Simulation summary

Crystal & Symmetry & Method & Remark & E$_{form}$ [eV per atom] \\
\hline
Ag$_{3}$BiS$_{4}$ (silver bismuth sulfide) & C2/m & HSE06 & doubtful: it includes the strain energy of another functional's geometry & -0.05 \\
PtNiAl2 & Fm-3m & SevenNet-0 (machine-learned potential) & - & -0.84 \\
Cs2RbRhCl6 & Fm-3m & PET-MAD-S 1.6 (machine-learned potential) & - & -1.76 \\
RbKNa2Se2 & P4mm & PBEsol+D3(BJ)-ATM & - & -1.14 \\
Sr$_{2}$ScNbO$_{6}$ (strontium scandium niobium oxide) & C2/m & vdW-DF-cx & doubtful: it includes the strain energy of another functional's geometry & -3.47 \\
HfIr2In & P4/mmm & PBEsol & - & -0.57 \\
KGaSe$_{2}$ (potassium gallium selenide) & I$\bar{4}$2d & PBEsol & - & -0.90 \\
intermetallic Ru$_{3}$PtAl$_{4}$ & Pmmm & MACE-MPA-0 (machine-learned potential) & - & -0.82 \\
KLi$_{2}$Ag$_{2}$NBr$_{2}$ & R$\bar{3}$m & OFR2 & doubtful: it includes the strain energy of another functional's geometry & -0.57 \\
Ag$_{3}$ScCl$_{6}$ (silver scandium chloride) & R$\bar{3}$ & LDA & - & -1.27 \\
Te$_{2}$As$_{2}$S & R$\bar{3}$m & r2SCAN+D3(BJ) & - & -0.06 \\
Al5Sb3As2 & Cm & optB86b-vdW & doubtful: it includes the strain energy of another functional's geometry & -0.27 \\
intermetallic ScMnNiPt & F$\bar{4}$3m & MACE-MPA-0 (machine-learned potential) & - & -0.56 \\
intermetallic LiInCu$_{4}$ & F$\bar{4}$3m & HSE06 & - & -0.11 \\
BeLi2SiTe4 & I-4 & LAK & - & -0.55 \\
Ge$_{4}$SSe$_{2}$Te & R3m & rSCAN & doubtful: it includes the strain energy of another functional's geometry & -0.12 \\